Computed values

Calculations on gaseous Fe(chd)(CO)2 (name: dicarbonyl(1,3-cyclohexadiene)iron) with ωB97M-V//ωB97X-D3(BJ) (remark: not checked against measurements) yield an anion vertical detachment energy of 1.95 eV.
Calculations on the recoil ejection of F from the surface of Si(111), with one H on each top Si atom, then modified (H replaced by F: 5.2 per nm²) (kick along the outward normal to the F atom, which has 1 F-Si bond to the surface and is outermost, 1.15 nm² cell at 0 K, one trajectory after a recoil of 6.702 eV) with r2SCAN molecular dynamics yield a kinetic energy of the F along the normal (at 6.86 fs) of 4.98 eV, a kinetic energy of the F along the normal (at 15.21 fs) of 3.06 eV, a kinetic energy of the F along the normal (at 24.21 fs) of 1.88 eV, a kinetic energy of the F along the normal (at 37.71 fs) of 1.15 eV, a kinetic energy of the F along the normal (at 54.21 fs) of 0.81 eV and a kinetic energy of the F along the normal (at 72.21 fs) of 0.65 eV.
With ωB97M-V//r2SCAN+rVV10 with a CCSD(T) cluster correction, we obtain for the ligand transfer F* + SOCl2 → Cl* + SOFCl, which hands Cl to a top Si atom (originally bonded to 3 O and 1 F) on α-cristobalite SiO2(101) with 4.9 F per nm² (1.63 nm² cell) (remark: r2SCAN+rVV10 missed its lab check on barriers) an activation barrier (from the adsorbed state) of 2.58 eV, a transition-state energy (relative to the separated reactants) of 2.24 eV, a reverse barrier (from the adsorbed products) of 1.93 eV and an overall barrier (largest rise from any state to a later one, desorption included) of 2.58 eV.
With B3LYP-D4/C-PCM, we obtain for the transition state in the aqueous cleavage of the Si-C bond of SiF3-CH3 (a cluster model of a low-k organosilicate) by acid hydrolysis with H3O⁺ (no further explicit waters, etchant at 1 mol/L, direct path with no adduct; at this point: Si-O forms, Si-C breaks and H transfer) a Si-C distance (bond to the leaving group) of 1.942 Å, a magnitude of the imaginary frequency of 192 cm-1, a Si-O distance (forming bond) of 2.261 Å and an angle between the forming bond and the bond to the leaving group of 83 degrees.
With transition-state theory on r2SCAN+rVV10, we obtain for the reaction Ta(NMe2)5 → Ta(NMe2)4* + NMe2* (Ta(NMe2)5 = pentakis(dimethylamido)tantalum) at a full inhibitor layer of aniline (bound by aniline → C6H6N* + ½ H2; 2.0 per nm²), less one molecule per cell, on bare W(110) slab (surface cell area 1.48 nm², p = 10 Pa) (remark: not checked against measurements; a lower path may exist; a product has no bond to the surface, and might desorb; the product can fall back, so it assumes a further step that takes 1 s; with estimated vibrations) a log10 of the net rate per site in s⁻¹, ignoring competing reactions (150 °C) of -3.0, a log10 of the net rate per site in s⁻¹, ignoring competing reactions (250 °C) of -5.9 and a log10 of the net rate per site in s⁻¹, ignoring competing reactions (350 °C) of -7.8.
With HISS, we obtain for a defect pair of substitutional Al on the Zn site and an O vacancy defect in monoclinic InGaZnO4 [P2/m] (ordered cation arrangement, O site bonded to 3 In and 1 Zn at 2.12 Å on average, net magnetization 0 μB (q = +3), 1 μB (q = +2)) (remark: one charge is never the lowest (negative U); the pair isn't bound at some charges; such values missed their lab check) a relaxation energy (charge +3, from the geometry of charge +2) of 1.14 eV, a Huang Rhys factor (charge +3, from the geometry of charge +2) of 43, an effective phonon energy (charge +3, along the +3/+2 configuration coordinate) of 22 meV, an effective phonon energy (charge +2, along the +3/+2 configuration coordinate) of 22 meV and an emission width at 0 K (hole capture at charge +2) of 0.46 eV.
With r2SCAN ΔSCF on r2SCAN+rVV10 geometries, we obtain for a Mo atom (in Cl3MoO; bonded to O and 3 Cl, and to O and Ru of the surface) of reacted MoOCl4 (split into Cl3MoO (on O and Ru) and Cl (on Ru)) on Ru(0001) surface with a 1/4 ML p(2×2) oxygen adlayer in hcp hollow sites (adsorption density 0.99 nm⁻²) (remark: its lab check passed, but had no case like this; its calibration, in a metal, may not carry over; other products may be lower; less sure for a transition metal in a compound) a core-level Mo 3d5/2 binding energy (from the Fermi level, calibrated to one measured line) of 229.30 eV.
With r2SCAN + T-matrix and Boltzmann transport, we obtain for substitutional Al on the In site in bixbyite In2O3 [Ia-3] (In site with S6 symmetry, charge state +2, free-carrier scattering neglected, defect concentration 1 × 10²⁰ cm⁻³, at 300 K, within the RTA) (remark: this method missed its lab check on dopants that give free carriers; the defect's scattering is probably a little low) a phonon frequency (below which 50% of the heat is carried) of 1.2 THz and a phonon mean free path (below which 50% of the heat is carried) of 180 nm.
With DFT (r2SCAN), we obtain for an O atom (bonded to 2 In and 1 Ga at 1.89 to 2.25 Å) in amorphous In-Ga-Zn oxide (In:Ga:Zn = 2:2:1) (defect-free, quenched sample 6) (remark: such values missed their lab check; a learned potential made the glass) a quadrupole coupling C_Q of ¹⁷O of 4.44 MHz and a field-gradient asymmetry η of 0.55.
With hybrid DFT (HSE06), we obtain for a defect pair of substitutional Si on the Hf site and an O vacancy defect in monoclinic HfO2 (net charge -1, electron spin 1/2, host O site with 3 bonds to Hf averaging 2.08 Å, symmetry close to C1) a net spin on all the Hf atoms of 0.22 electrons, a net spin on all the O atoms of 0.27 electrons and a net spin on all the Si atoms of 0.51 electrons.
Calculations on CH3CNH* → CH2CNH* + H* on Rh(111) with optB88-vdW//rev-vdW-DF2 (remark: the same calculation in rev-vdW-DF2 missed its lab check) yield an activation barrier from the adsorbed reactant of 0.89 eV.
With PBEsol on HSE06 geometries, we obtain for a defect pair of a N vacancy defect and a H interstitial defect in β-Si3N4 (S = 1/2 center of charge +1 and roughly Cs symmetry, on the N site coordinated by 3 Si at 1.73 Å on average) (remark: this charge is never the stable one) a net spin on all the H atoms of 0.20 electrons, a net spin on all the N atoms of 0.31 electrons and a net spin on all the Si atoms of 0.48 electrons.